Simulation summary

## tetragonal strontium titanate, $\mathrm{Y_{Sr}}$ defect, 1 in 8
LDA results
remark: doubtful
net spin magnetisation per cell: 0.333 μ_B
maximum spin magnetic moment on a single atom: 0.039 μ_B

## RbH3O2 in Cmc21, potassium on the rubidium site, on 1 of 6 sublattice sites
SOGGA results
remark: doubtful: it includes the strain energy of another functional's geometry
substitutional energy: 0.0 eV

## ErH3O3 in P63/m, no. 176, (0001)-oriented surface, film thickness 7.0 Å
GGA-PBEsol results
remark: not the ground state
maximum spin magnetic moment on a single atom: 2.893 μ_B

## TlGeI$_{3}$ in Pnma, (010) slab, 8.6 Å film
sX-LDA results
calculated E$_{gap}$: 2.7 eV